Relaxed structures from a DFT study of interstitial Be at the threading screw (c-type) dislocation in GaN (P63mc)

They can include metastable forms and reference structures, such as a clean host or a free molecule. Learned potentials proposed many of the starting structures, and made any amorphous part.

The defect in the dipole's cell (BeGa336N336), relaxed in r2SCAN:
673
Lattice="17.5781 -19.2567 2.5678 20.6375 19.2567 -2.5087 0 0 10.3674" pbc="T T T"
N 15.419 13.265 -1.376
N 16.979 10.522 -1.332
N 23.316 10.567 -1.306
N 24.905 13.326 -1.292
N 20.146 10.55 -1.24
N 18.568 13.303 -1.179
N 21.735 13.322 -1.157
N 23.313 16.09 -0.987
Ga 13.747 8.697 -0.909
Ga 26.521 8.728 -0.893
N 20.15 16.076 -0.939
Ga 15.361 11.429 -0.786
Ga 15.337 5.95 -0.656
Ga 24.899 6.006 -0.689
Ga 16.942 8.695 -0.678
Ga 23.322 8.735 -0.671
Ga 24.93 11.475 -0.734
Ga 20.133 8.716 -0.597
Ga 18.544 11.452 -0.611
Ga 21.735 11.47 -0.595
Ga 16.96 14.192 -0.555
Ga 18.532 5.962 -0.511
Ga 21.719 5.981 -0.519
Ga 20.145 14.207 -0.452
Ga 23.334 14.219 -0.507
Ga 23.296 3.245 -0.362
N 4.259 3.245 -0.251
Ga 16.938 3.214 -0.33
Ga 20.123 3.226 -0.287
Ga 18.562 16.95 -0.227
Ga 21.731 16.963 -0.219
Ga 12.193 0.462 0.019
Ga 15.37 0.466 -0.012
Ga 18.543 0.469 -0.004
Ga 21.699 0.482 -0.002
N 32.811 3.199 0.015
N 7.5 3.235 0.058
N 9.267 0.389 0.233
Ga 2.645 2.29 0.233
Ga 23.366 -2.267 0.368
Ga 5.836 2.289 0.353
Ga 34.472 2.259 0.394
N 28.295 -3.16 0.533
Ga 13.819 -2.287 0.477
N 9.053 5.956 0.504
N 31.224 5.95 0.472
Ga 26.568 -2.251 0.61
Ga 31.253 2.226 0.678
N 29.554 3.181 0.657
N 10.618 8.71 0.701
N 29.658 8.726 0.73
N 29.804 -5.957 0.832
Ga 24.974 -5.019 0.784
N 8.951 -3.151 0.774
N 10.739 3.219 0.808
Ga 32.871 5.009 0.848
N 7.435 -5.93 0.917
Ga 12.242 -5.028 0.904
Ga 10.635 -2.246 0.935
Ga 9.052 2.387 0.873
Ga 7.396 5.035 0.873
N 28.057 5.969 0.922
N 12.217 5.95 0.975
N 13.788 8.7 1.046
Ga 10.651 -7.777 1.137
Ga 26.567 -7.778 1.087
N 26.484 8.735 1.063
Ga 28.156 -5.004 1.207
N 31.506 -3.258 1.177
Ga 8.984 7.783 1.153
N 15.396 11.431 1.167
N 24.902 11.498 1.222
N 5.825 -3.167 1.315
N 26.381 3.291 1.31
Ga 29.701 5.01 1.306
N 15.362 5.924 1.3
N 24.861 6.001 1.264
N 16.96 8.686 1.275
N 23.298 8.74 1.282
N 18.554 11.464 1.343
Ga 9.066 -4.989 1.36
Be 29.051 0.061 1.404
N 13.79 3.14 1.437
Ga 10.58 5.028 1.393
N 18.537 5.937 1.443
N 21.706 5.961 1.434
N 20.13 8.712 1.356
N 21.723 11.487 1.358
N 16.984 14.219 1.4
N 23.316 14.253 1.448
Ga 7.481 -7.775 1.494
Ga 29.74 -7.795 1.461
N 34.578 -3.192 1.54
N 27.649 0.601 1.547
Ga 12.159 7.79 1.542
Ga 28.115 7.805 1.538
N 20.145 14.237 1.502
Ga 29.912 -2.37 1.649
N 16.953 3.169 1.626
N 23.276 3.207 1.592
Ga 31.375 -5.097 1.714
N 7.171 -0.374 1.661
N 20.121 3.187 1.668
Ga 13.754 10.538 1.658
Ga 26.526 10.567 1.713
N 18.561 16.992 1.727
N 21.727 17.002 1.736
Ga 5.885 -5.034 1.784
N 4.186 -0.392 1.807
Ga 27.973 2.413 1.844
Ga 26.484 5.126 1.809
Ga 15.341 7.784 1.844
Ga 24.914 7.839 1.843
Ga 7.406 -2.254 1.888
N 1.067 -0.413 1.857
N 33.095 -0.397 1.877
N 36.163 -0.421 1.927
N 15.395 0.396 1.943
N 24.814 0.431 1.917
Ga 13.744 5.03 1.87
Ga 16.954 10.522 1.902
Ga 23.331 10.571 1.926
Ga 15.382 13.242 1.862
Ga 24.936 13.318 1.937
N 12.243 0.292 1.974
N 18.552 0.42 1.951
N 21.701 0.433 1.952
Ga 18.539 7.791 1.998
Ga 21.729 7.814 1.997
Ga 20.141 10.549 1.991
N 30.228 -0.506 2.093
Ga 12.221 2.221 2.053
Ga 16.938 5.044 2.096
Ga 23.312 5.077 2.07
Ga 18.552 13.285 2.052
Ga 21.741 13.305 2.074
Ga 4.266 -2.28 2.19
Ga 32.984 -2.302 2.182
Ga 24.875 2.333 2.244
N 2.637 2.354 2.189
Ga 20.128 5.056 2.156
Ga 23.335 16.056 2.241
N 15.41 -16.029 2.311
N 18.624 -16.02 2.253
N 17.001 -2.34 2.271
N 20.185 -2.33 2.251
N 23.375 -2.326 2.326
Ga 8.81 0.345 2.307
Ga 15.366 2.288 2.315
N 5.815 2.382 2.302
Ga 20.143 16.04 2.291
N 13.829 -2.364 2.428
Ga 18.54 2.301 2.389
Ga 21.713 2.314 2.38
N 34.485 2.344 2.355
N 17.007 -13.29 2.503
N 20.218 -13.282 2.51
N 18.603 -5.077 2.479
N 21.799 -5.069 2.528
N 18.609 -10.551 2.605
N 17.006 -7.818 2.627
N 20.208 -7.81 2.614
N 15.411 -5.086 2.579
N 26.596 -2.305 2.578
Ga 2.632 0.465 2.593
Ga 5.732 0.476 2.585
N 31.292 2.38 2.646
N 13.791 -13.3 2.654
N 23.429 -13.285 2.691
N 15.402 -10.559 2.682
N 21.816 -10.544 2.684
N 24.998 -5.05 2.738
Ga 13.834 -0.462 2.749
Ga 16.981 -0.456 2.694
Ga 20.135 -0.448 2.692
Ga 23.275 -0.434 2.709
Ga 26.4 -0.384 2.711
Ga 34.618 0.445 2.706
Ga 37.718 0.456 2.676
Ga 17.031 -16.973 2.806
N 13.809 -7.824 2.791
N 23.41 -7.8 2.756
Ga 31.668 0.522 2.779
N 8.968 2.272 2.828
N 7.426 5.064 2.827
N 32.859 5.081 2.804
N 12.197 -10.549 2.907
N 25.016 -10.547 2.919
N 12.229 -5.096 2.856
N 10.678 -2.423 2.895
N 26.597 -7.798 3.043
Ga 18.598 -3.207 2.97
Ga 21.776 -3.197 3.004
Ga 4.215 3.217 2.977
Ga 15.423 -14.229 3.127
Ga 18.614 -14.219 3.061
Ga 21.799 -14.217 3.147
N 10.61 -7.777 3.094
Ga 15.433 -3.216 3.061
Ga 10.715 -0.538 3.107
N 9.032 7.773 3.111
Ga 17.017 -11.473 3.236
Ga 20.203 -11.464 3.24
Ga 17.02 -5.967 3.199
Ga 20.198 -5.956 3.178
N 28.181 -5.069 3.161
Ga 24.969 -3.162 3.169
Ga 32.909 3.209 3.231
Ga 15.427 -8.727 3.339
Ga 18.61 -8.715 3.254
Ga 21.794 -8.706 3.322
Ga 23.38 -5.942 3.309
N 9.013 -4.995 3.321
Ga 7.383 3.184 3.271
N 29.643 5.015 3.265
Ga 13.827 -11.478 3.386
Ga 23.385 -11.465 3.403
N 29.783 -7.795 3.417
Ga 13.849 -5.982 3.379
Ga 12.299 -3.246 3.36
N 10.626 4.975 3.355
Ga 24.97 -8.71 3.541
N 7.437 -7.757 3.452
N 12.201 7.758 3.5
N 28.07 7.789 3.496
Ga 12.237 -8.715 3.567
Ga 26.541 -5.954 3.615
N 29.889 -2.588 3.568
N 13.788 10.535 3.614
Ga 10.648 -11.48 3.677
Ga 10.655 -5.94 3.723
N 31.429 -5.113 3.663
N 5.851 -4.981 3.742
Ga 28.143 -3.244 3.735
Ga 8.98 5.931 3.729
Ga 31.293 5.936 3.697
N 26.491 10.562 3.668
N 7.435 -2.172 3.847
N 27.965 2.284 3.784
N 13.79 4.988 3.827
N 26.452 5.063 3.763
N 15.372 7.767 3.799
N 24.89 7.814 3.796
N 15.382 13.303 3.814
Ga 9.066 -8.7 3.897
Ga 28.146 -8.71 3.878
Ga 29.66 3.182 3.86
N 21.72 7.8 3.95
Ga 10.571 8.706 3.929
N 16.967 10.537 3.854
N 20.14 10.555 3.944
N 23.313 10.568 3.88
N 24.902 13.327 3.893
Ga 9.083 -3.169 3.979
Ga 29.821 -0.711 4.049
N 12.237 2.177 3.998
Ga 10.564 3.141 4.001
N 16.958 5.014 4.05
N 23.294 5.048 4.024
N 18.549 7.782 3.951
Ga 29.704 8.712 3.958
N 18.553 13.314 4.006
N 21.728 13.326 4.028
Ga 29.743 -5.963 4.052
Ga 7.482 -5.934 4.145
N 32.985 -2.279 4.132
N 4.265 -2.232 4.146
N 20.129 5.03 4.109
N 24.857 2.293 4.198
Ga 12.15 5.936 4.202
Ga 28.112 5.961 4.15
N 20.128 16.084 4.246
N 23.304 16.092 4.197
N 15.373 2.247 4.268
N 18.544 2.265 4.343
N 21.71 2.278 4.334
Ga 13.746 8.703 4.274
Ga 26.523 8.725 4.29
Ga 31.398 -3.334 4.445
Ga 15.347 11.452 4.397
Ga 5.905 -3.178 4.541
N 2.664 0.505 4.545
N 5.86 0.539 4.517
Ga 26.488 3.263 4.542
Ga 15.337 5.952 4.527
Ga 24.909 5.998 4.498
Ga 16.938 8.704 4.505
Ga 23.323 8.734 4.514
Ga 24.929 11.475 4.45
N 16.961 -0.494 4.648
N 20.135 -0.485 4.645
N 37.702 0.494 4.629
Ga 20.131 8.72 4.587
Ga 18.538 11.46 4.573
Ga 21.732 11.472 4.589
Ga 16.942 14.208 4.628
N 13.768 -0.512 4.705
N 23.286 -0.479 4.661
N 26.391 -0.453 4.676
N 31.368 0.411 4.715
N 34.536 0.479 4.662
Ga 13.735 3.202 4.661
Ga 18.532 5.965 4.673
Ga 21.721 5.983 4.665
Ga 20.135 14.212 4.733
Ga 23.33 14.221 4.678
N 17.032 -16.914 4.763
Ga 34.537 -3.236 4.763
Ga 28.042 0.478 4.838
Ga 23.307 3.249 4.82
N 18.587 -3.231 4.925
Ga 7.514 -0.404 4.901
N 4.26 3.245 4.934
Ga 16.94 3.215 4.854
Ga 20.127 3.227 4.897
N 18.614 -14.17 5.015
N 15.384 -3.238 5.017
N 21.789 -3.225 4.961
Ga 4.273 -0.449 5.042
Ga 18.531 16.954 4.959
Ga 21.718 16.964 4.966
N 15.417 -14.175 5.082
N 21.809 -14.162 5.101
N 20.206 -5.966 5.132
N 25 -3.216 5.131
Ga 1.081 -0.462 5.09
Ga 32.948 -0.518 5.138
N 10.465 -0.408 5.086
Ga 24.853 0.526 5.138
N 17.01 -11.441 5.19
N 20.212 -11.435 5.193
N 18.609 -8.704 5.207
N 17 -5.972 5.153
Ga 36.124 -0.479 5.166
Ga 12.194 0.462 5.203
Ga 15.372 0.467 5.172
Ga 18.548 0.471 5.181
Ga 21.712 0.485 5.184
N 7.501 3.235 5.242
N 32.829 3.208 5.192
N 13.807 -11.445 5.341
N 15.403 -8.709 5.293
N 21.814 -8.701 5.276
N 13.792 -5.97 5.336
N 23.414 -5.961 5.266
N 12.163 -3.212 5.324
N 23.414 -11.444 5.358
N 9.266 0.389 5.418
Ga 2.647 2.291 5.418
Ga 15.447 -16.051 5.538
Ga 18.622 -16.044 5.482
N 12.198 -8.71 5.523
N 25.016 -8.711 5.498
Ga 16.996 -2.287 5.501
Ga 20.179 -2.281 5.48
Ga 5.836 2.289 5.537
N 10.608 -11.472 5.634
N 26.616 -5.95 5.576
Ga 23.364 -2.262 5.551
Ga 34.48 2.261 5.576
Ga 17.022 -13.299 5.733
Ga 20.202 -13.291 5.74
N 10.59 -5.942 5.682
Ga 18.603 -5.038 5.709
N 28.236 -3.164 5.697
Ga 13.819 -2.287 5.661
N 9.054 5.957 5.688
N 31.232 5.953 5.656
Ga 18.61 -10.543 5.836
N 28.196 -8.72 5.836
Ga 20.202 -7.787 5.845
Ga 15.42 -5.043 5.809
Ga 21.789 -5.029 5.758
Ga 26.545 -2.249 5.779
Ga 31.277 2.219 5.836
N 29.599 3.188 5.817
Ga 13.842 -13.301 5.882
Ga 23.382 -13.296 5.919
Ga 15.425 -10.549 5.912
Ga 21.795 -10.539 5.913
N 9.021 -8.706 5.854
Ga 17.016 -7.794 5.857
N 10.619 8.712 5.885
N 29.658 8.723 5.915
Ga 13.83 -7.797 6.022
Ga 23.388 -7.782 5.985
N 29.785 -5.945 6.011
Ga 24.971 -5.013 5.968
N 8.95 -3.151 5.958
N 10.739 3.219 5.993
Ga 32.877 5.009 6.036
Ga 12.238 -10.553 6.134
Ga 24.979 -10.547 6.147
N 7.433 -5.93 6.101
Ga 12.241 -5.028 6.088
Ga 10.634 -2.246 6.119
Ga 9.053 2.387 6.057
Ga 7.397 5.036 6.057
N 28.07 5.954 6.106
N 12.218 5.95 6.158
N 13.79 8.701 6.229
N 26.488 8.727 6.246
Ga 10.651 -7.777 6.321
Ga 26.565 -7.776 6.272
Ga 8.986 7.785 6.337
N 15.392 11.442 6.349
Ga 28.143 -4.988 6.39
N 31.371 -3.159 6.38
N 24.903 11.494 6.405
Ga 9.066 -4.989 6.544
N 5.821 -3.167 6.5
N 26.474 3.182 6.495
Ga 29.716 5 6.488
N 15.365 5.924 6.484
N 24.89 5.962 6.451
N 16.961 8.688 6.458
N 20.134 8.709 6.539
N 23.308 8.725 6.467
N 18.555 11.465 6.526
N 21.727 11.482 6.542
Ga 29.736 -7.783 6.642
N 13.793 3.14 6.621
Ga 10.581 5.028 6.577
N 18.542 5.935 6.627
N 21.718 5.952 6.619
N 16.986 14.226 6.581
N 23.318 14.251 6.632
Ga 7.481 -7.775 6.679
N 34.529 -3.171 6.721
Ga 12.161 7.791 6.726
Ga 28.116 7.794 6.721
N 20.147 14.236 6.685
Ga 29.725 -2.189 6.763
N 7.168 -0.374 6.846
N 16.959 3.168 6.81
N 23.313 3.188 6.778
Ga 13.757 10.538 6.842
Ga 31.326 -5.037 6.892
N 28.215 0.361 6.854
N 20.136 3.182 6.852
Ga 26.526 10.561 6.895
N 18.567 16.994 6.911
N 21.73 17.002 6.919
Ga 5.882 -5.034 6.968
N 1.042 -0.411 7.044
N 4.176 -0.391 6.991
Ga 28.111 2.298 6.968
Ga 26.519 5.061 6.978
Ga 15.343 7.784 7.027
Ga 24.926 7.815 7.023
Ga 15.38 13.255 7.039
Ga 7.403 -2.254 7.072
N 32.907 -0.384 7.095
N 36.092 -0.414 7.12
N 15.401 0.395 7.127
N 18.568 0.419 7.136
N 21.744 0.427 7.138
N 24.925 0.419 7.093
Ga 13.745 5.03 7.053
Ga 16.953 10.525 7.083
Ga 23.335 10.562 7.109
Ga 24.937 13.315 7.12
N 12.245 0.292 7.157
Ga 12.223 2.221 7.237
Ga 18.541 7.791 7.181
Ga 21.734 7.807 7.18
Ga 20.142 10.547 7.174
Ga 18.553 13.285 7.235
N 29.486 -0.278 7.284
Ga 16.941 5.043 7.279
Ga 20.134 5.053 7.339
Ga 23.326 5.063 7.254
Ga 21.743 13.302 7.256
N 18.626 -16.019 7.437
Ga 4.26 -2.28 7.374
N 20.195 -2.329 7.435
Ga 32.916 -2.301 7.371
Ga 24.92 2.315 7.439
N 2.63 2.353 7.373
Ga 23.337 16.055 7.424
N 15.416 -16.028 7.494
N 17.006 -2.34 7.455
N 23.4 -2.328 7.511
Ga 8.808 0.345 7.492
Ga 15.37 2.288 7.498
N 34.455 2.343 7.534
N 5.812 2.382 7.486
Ga 20.147 16.04 7.474
N 13.831 -2.364 7.612
Ga 18.548 2.3 7.573
Ga 21.732 2.31 7.563
N 17.009 -13.289 7.687
N 20.219 -13.281 7.695
N 18.606 -5.075 7.663
N 21.805 -5.066 7.712
N 13.795 -13.297 7.839
N 18.61 -10.549 7.789
N 17.008 -7.817 7.81
N 20.21 -7.808 7.798
N 15.413 -5.085 7.763
N 26.633 -2.372 7.752
Ga 26.506 -0.461 7.837
Ga 2.617 0.464 7.776
Ga 5.726 0.476 7.768
N 31.237 2.408 7.829
N 23.43 -13.283 7.876
N 15.403 -10.557 7.866
N 21.817 -10.543 7.868
N 23.412 -7.799 7.939
N 25.004 -5.052 7.924
Ga 13.837 -0.462 7.932
Ga 16.99 -0.456 7.877
Ga 20.158 -0.448 7.874
Ga 23.334 -0.436 7.89
Ga 34.511 0.444 7.889
Ga 31.38 0.53 7.892
Ga 37.678 0.454 7.858
Ga 17.034 -16.972 7.991
N 13.81 -7.823 7.975
N 12.23 -5.096 8.04
N 8.966 2.271 8.012
N 7.425 5.064 8.011
N 32.849 5.068 7.993
N 12.199 -10.547 8.091
N 25.018 -10.544 8.103
N 10.679 -2.423 8.079
Ga 18.616 -14.219 8.245
N 26.604 -7.788 8.228
Ga 15.436 -3.215 8.245
Ga 18.605 -3.205 8.154
Ga 21.79 -3.192 8.188
Ga 4.211 3.216 8.16
Ga 15.426 -14.228 8.312
Ga 21.8 -14.216 8.331
N 10.61 -7.778 8.278
Ga 10.716 -0.537 8.289
N 9.031 7.772 8.295
Ga 17.018 -11.472 8.421
Ga 20.204 -11.464 8.424
Ga 18.612 -8.714 8.438
Ga 17.022 -5.965 8.383
Ga 20.202 -5.953 8.361
N 28.21 -5.049 8.354
Ga 24.991 -3.168 8.368
Ga 32.878 3.188 8.419
Ga 15.428 -8.726 8.523
Ga 21.796 -8.705 8.506
Ga 23.385 -5.942 8.493
N 9.013 -4.995 8.505
Ga 12.3 -3.246 8.544
Ga 7.381 3.183 8.454
N 10.625 4.974 8.538
N 29.627 5.019 8.455
Ga 13.829 -11.477 8.57
Ga 23.387 -11.462 8.587
N 7.436 -7.759 8.636
N 29.788 -7.792 8.6
Ga 13.85 -5.981 8.563
Ga 24.975 -8.704 8.725
N 29.937 -2.422 8.734
N 12.201 7.755 8.684
N 28.068 7.794 8.678
Ga 12.238 -8.714 8.75
Ga 26.558 -5.941 8.797
N 31.42 -5.079 8.841
N 13.793 10.526 8.798
Ga 10.65 -11.479 8.861
Ga 10.656 -5.941 8.907
N 5.851 -4.983 8.926
Ga 28.213 -3.225 8.924
N 27.914 2.3 8.93
N 26.443 5.07 8.932
Ga 8.979 5.93 8.912
Ga 31.286 5.933 8.881
N 26.491 10.563 8.851
N 7.436 -2.172 9.03
N 13.789 4.987 9.011
N 15.374 7.764 8.983
N 24.889 7.816 8.976
Ga 9.065 -8.703 9.081
Ga 28.15 -8.707 9.062
Ga 29.622 3.198 9.066
N 18.552 7.776 9.133
N 21.722 7.797 9.133
Ga 10.571 8.703 9.113
Ga 29.703 8.713 9.141
Ga 29.755 -5.966 9.241
Ga 9.083 -3.169 9.162
N 12.236 2.176 9.182
Ga 10.562 3.14 9.184
N 16.957 5.012 9.233
N 23.292 5.043 9.207
Ga 7.483 -5.935 9.328
N 33.008 -2.265 9.316
N 4.267 -2.233 9.329
N 20.128 5.028 9.292
Ga 28.101 5.972 9.333
Ga 29.689 -0.632 9.371
N 24.847 2.278 9.392
Ga 12.149 5.934 9.386
N 15.37 2.246 9.452
N 18.54 2.264 9.527
N 21.702 2.274 9.516
Ga 31.411 -3.297 9.607
Ga 5.906 -3.179 9.724
N 2.663 0.505 9.727
N 5.86 0.539 9.7
Ga 26.449 3.3 9.727
N 16.957 -0.496 9.83
N 20.125 -0.489 9.825
N 23.261 -0.489 9.837
N 26.303 -0.537 9.768
N 31.322 0.407 9.847
N 34.527 0.489 9.831
N 37.699 0.495 9.809
Ga 13.734 3.201 9.844
N 17.018 -16.916 9.947
N 13.766 -0.513 9.888
Ga 34.546 -3.232 9.952
Ga 27.786 0.616 9.964
N 18.586 -3.233 10.109
N 21.791 -3.228 10.144
Ga 7.514 -0.404 10.084
N 18.611 -14.173 10.199
N 15.384 -3.239 10.201
Ga 4.273 -0.449 10.225
N 15.41 -14.182 10.267
N 21.807 -14.163 10.284
N 16.999 -5.973 10.337
N 20.205 -5.967 10.315
N 25.013 -3.222 10.33
Ga 1.079 -0.461 10.27
Ga 32.927 -0.498 10.29
Ga 36.116 -0.473 10.34
N 10.465 -0.408 10.268
Ga 24.826 0.497 10.328
N 17.008 -11.444 10.374
N 20.211 -11.436 10.376
N 18.608 -8.706 10.391
N 23.415 -5.963 10.45
N 13.804 -11.45 10.525
N 23.413 -11.444 10.541
N 15.402 -8.711 10.477
N 21.814 -8.703 10.46
N 13.792 -5.971 10.519
N 12.163 -3.212 10.507
Ga 15.427 -16.061 10.721
Ga 18.613 -16.048 10.665
N 12.198 -8.711 10.707
N 25.017 -8.711 10.682
Ga 16.996 -2.288 10.684
Ga 20.179 -2.282 10.662
N 10.606 -11.475 10.818
N 26.625 -5.95 10.757
Ga 17.017 -13.303 10.916
Ga 20.199 -13.293 10.924
N 10.591 -5.942 10.866
Ga 18.603 -5.039 10.892
Ga 21.79 -5.031 10.941
Ga 18.608 -10.546 11.019
N 9.022 -8.706 11.037
N 28.198 -8.723 11.019
Ga 17.015 -7.796 11.041
Ga 20.201 -7.789 11.028
Ga 15.42 -5.044 10.993
Ga 13.833 -13.309 11.064
Ga 23.38 -13.297 11.102
Ga 15.423 -10.553 11.096
Ga 21.794 -10.54 11.097
Ga 13.83 -7.799 11.205
Ga 23.387 -7.784 11.169
Ga 12.237 -10.555 11.318
Ga 24.979 -10.548 11.33
